{"compound": "Ga4TeS3", "space_group": "Cm", "system": "P-on-S substitution (site 1 of 3), 1 in 12", "method": "HSE06+D3(BJ)", "substitutional energy [eV]": 1.95}
{"compound": "V6WO12", "space_group": "R-3", "system": "neutral O vacancy (4-fold site), 38-atom cell, from the pure elements", "method": "PBEsol", "E_f [eV]": 4.76}
{"compound": "CaMg5Ag2", "space_group": "Immm", "system": "(010) surface, 13.0 Å film", "method": "MACE-MPA-0 (machine-learned potential)", "γ_surf [J m-2]": 0.66}
{"compound": "Rh", "space_group": "Fm-3m", "method": "vdW-DF-C09", "DOS within ~0.4 eV of EF [states/eV per atom]": 1.423}
{"compound": "K4Sr3CdBi4", "space_group": "I-42m", "method": "PBEsol", "cell volume per atom [A^3/atom]": 41.5}
{"compound": "ZrAuGa", "space_group": "P3m1", "system": "neutral Au antisite on the Zr site, 54-atom cell, from the pure elements", "method": "HSE06", "remark": "doubtful: it includes the strain energy of another functional's geometry", "E_f [eV]": 2.59}
{"compound": "SrOs2O6", "space_group": "P-31m", "system": "(10-11) surface, 3.4 Å film", "method": "HSE06", "conduction band minimum below the vacuum level [eV]": 4.29}
{"compound": "CdZnS2", "system": "(110) film, about 10 Å thick ({21-30} on the underlying hexagonal axes), with Se for the outermost S", "method": "HSE06", "calculated band gap [eV]": 2.56}
{"compound": "Li6UO6", "space_group": "R-3m", "system": "(10-11) surface, 10.3 Å film", "method": "HSE06", "calculated band gap [eV]": 4.15}
{"compound": "LaSc2Al3", "space_group": "P4/mmm", "system": "(110) surface, 12.2 Å film", "method": "HSE06", "remark": "doubtful: it includes the strain energy of another functional's geometry", "γ_surf [J m-2]": 1.15}
{"compound": "Sr2SnO4", "space_group": "P4_2/ncm", "system": "Cr-on-Sn substitution, 1 in 4", "method": "RS-DDH", "calculated occupied-unoccupied gap [eV]": 3.443, "cell spin magnetic moment [Bohr magnetons]": 2, "largest single-site spin moment (m_max) [Bohr magnetons]": 2.004}
{"compound": "Ba2SrAu6", "space_group": "P-31m", "system": "neutral Ba vacancy, 27-atom cell", "method": "r2SCAN", "average outward displacement of the defect's nearest neighbors [Å]": 0.003, "greatest distance moved by any host atom [Å]": 0.081}
{"compound": "LaIrPdAs2", "space_group": "P4/nmm", "system": "Sr substituting for La, 1 in 8", "method": "r2SCAN", "substitutional energy [eV]": 1.13}
{"compound": "U2N3", "space_group": "P-3m1", "system": "(0001) surface, 17.0 Å film", "method": "PET-OMat-S (machine-learned potential)", "γ_surf [J m-2]": 1.07}
{"compound": "Nb2Ru3In", "space_group": "P4/mmm", "system": "(110) surface, 9.0 Å film", "method": "vdW-DF-cx", "workfunction [eV]": 4.28}
{"compound": "Cd2Zn3O5", "space_group": "Imm2", "system": "Ag-on-Cd substitution, 1 in 6", "method": "r²SCAN+D4", "substitutional energy [eV]": 2.95}